EAM (force field) predicts that NiPt (R-3m) has a relative energy E_rel (reference: P4/mmm structure) of 38.63 meV per atom. MACE-MPA-0 (machine-learned potential) predicts that NaLaZr2O6 (Imm2, #44) has a relative energy E_rel (reference: P4/mmm structure) of -37.68 meV per atom. PBE predicts that Sr2HfSnO6 (I4/m, #87) (remark: doubtful: it includes the strain energy of another functional's geometry) has a relative energy E_rel (reference: P4/mmm structure) of -35.50 meV per atom. AM05 gives MgZnO2 (R-3m, #166) a relative energy E_rel (reference: P4/mmm structure) of 5.19 meV per atom.